Computed values

Compound; Symmetry; System; Functional; Remark; Result
ordered Ge0.5Si0.5O2(001) slab; No. 113; 16.8 Å film; PBE0@PBE; -; electron affinity 4.38 eV
IrRh4(110) slab; No. 87; 4.2 Å film; r²SCAN; -; work function Φ 4.53 eV
CdSiSb2(110) slab; No. 122; 4.5 Å film; WC; -; electron affinity 4.26 eV
Zr6PdBi2; No. 157; -; r²SCAN; -; mean density of states in a window of roughly ±0.4 eV centred on EF 0.691 states/eV per atom
Y6MoO12; No. 148; Se-for-O substitution (Se_O) (next to 4 Y), 1 in 36; r²SCAN; -; substitution energy E_sub 5.92 eV
KLaTi2O6; No. 12; neutral O vacancy defect (Vac_O) (4-fold site), 30-atom cell; HSE06; -; "calculated widest gap in the density of states around EF 3.268 eV; calculated electronic gap between occupied and empty levels 1.739 eV"
InFeB2O6; No. 148; Hg-for-In substitution (Hg_In), 1 in 7; r2SCAN+rVV10; not the ground state; "total spin magnetic moment of the cell 34 μB; largest local magnetic moment (spin contribution) 4.130 μB"
FeCoPt4Ni3; Cm; -; PBEsol; -; enthalpy of formation -0.12 eV per atom
LuScS2Br2; No. 25; nanosheet, 2 layers; r2SCAN+D3(BJ); doubtful; harmonic mean of the directional hole effective masses 0.473 m_e
TaFeB(10-10) slab; No. 189; 20.5 Å film; PBEsol; doubtful: the cells may be in different spin or electronic states, so their differences needn't come from the stated change; surface energy 4.09 J/m^2
SrSnS2; P21/m; (010) surface, 10.4 Å film; r²SCAN; -; ionization potential 3.84 eV
NbFeNi2; No. 139; -; optB86b-vdW; -; "mean density of states in a window of roughly ±0.2 eV centred on EF 0.821 states/eV per atom; average Fermi velocity 2.709 10⁵ m/s; DOS spin polarization near EF -56.74 %; largest local magnetic moment (spin contribution) 1.633 μB"